| Formula | Case | Theory | Remark | Result |
|---|---|---|---|---|
| aqueous cleavage of the Si-N bond of Si(OSi(OH)3)(OH)2-NHSiH3 (a cluster model of nitride with silica on it) by H2PO4⁻ | 3 added explicit waters, c(etchant) = 1 mol/L, along the associative path | ωB97M-V/C-PCM//B3LYP-D4 | this method missed its lab check | Gibbs free energy of the reactant complex relative to the separated reactants at 25 °C -19.9 kJ mol⁻¹; Gibbs free energy of the first transition state (Si-O bond formation) relative to the separated reactants at 25 °C 36.3 kJ mol⁻¹; Gibbs energy of the addition intermediate at 25 °C measured from the isolated reactants -17.4 kJ mol⁻¹; relative free energy of TS2 at 25 °C (Si-N cleavage, separated reactants taken as zero) -8.5 kJ mol⁻¹; Gibbs free energy change from the separated reactants to the product complex at 25 °C -52.0 kJ mol⁻¹ |
| dissociation of adsorbed CH$_3$OH to adsorbed CH$_3$ and OH on the Mo(110) surface with CH$_2$CHCHCH$_2$ preadsorbed at a coverage of 1.8 nm⁻² | slab cell with a surface area of 1.12 nm² | harmonic transition-state theory on RPBE//rev-vdW-DF2 | the layer has a lower arrangement that the search missed; any barrier to entering the layer is left out | log10 of the reactive uptake coefficient at 300 °C, excluding site blocking by the layer -10.4 |
| hydroxylated (0001) surface of α-Al$_2$O$_3$ with a bridging OH density of 15.3 nm⁻² | C atom (in a molecule with no bond to the surface; bonded to 4 C; C-C 1.51 to 1.54 Å) of intact adsorbed 2,2,6,6-tetramethyl-3,5-heptanedione (enol), at a coverage of 0.73/nm² | PBEsol ΔSCF on r2SCAN+rVV10 geometries | its lab check passed, but had no case like this | C 1s core ionization energy (relative to the vacuum level of the surface with no adsorbate, calibrated using one experimental peak) 290.75 eV |
| perovskite SrZrO3 with 1 Na for Sr and 1 F for O in 8 formula units | lowest arrangement found, stress-free, space group Pm, pseudocubic axes a ≤ b ≤ c, single domain at 0 K and fixed strain | DFT (LDA) | not checked against measurements; the cell is polar, so this may be a frozen ferroelectric's response | dielectric constant along a between fields of ±1 MV/cm 32.9; field-induced polarization along a at 1 MV/cm (stiffer sense) 2.77 μC cm⁻²; ESD at 1 MV/cm along a (stiffer bias polarity) 1.38 J/cm³; electric-field-induced polarisation at 1 MV/cm along the softer of the ±a directions 2.89 μC cm⁻²; capacitive energy density at an a-axis electric field of 1 MV/cm with the softer polarity 1.46 J/cm³ |